Calculated properties

compound	case	method	remark	result
near-interface oxygen vacancy in a-SiO₂/a-InGaZnO₄, structural model 2	distance from interface 1 into the amorphous InGaZnO₄: 2.3 Å	HSE	one site in one model; one charge is only metastable; the glass itself may hold the carrier; the defect moves or rebonds away from this site; includes a wider rearrangement of the stack; an unsure charge correction; a lower structure may be missing; this method missed its lab check	transition level above valence band of amorphous InGaZnO4 (+2/0) 3.37 eV
O vacancy with added S near the amorphous Al₂O₃/amorphous InGaZnO₄ interface	distance from interface 1 into the amorphous Al₂O₃: 5.1 Å	TASK	one site in one model; a metastable level in HSE06; includes a wider rearrangement of the stack; the same calculation in HSE06 missed its lab check	transition level above valence band of amorphous InGaZnO4 (+4/+3) 1.46 eV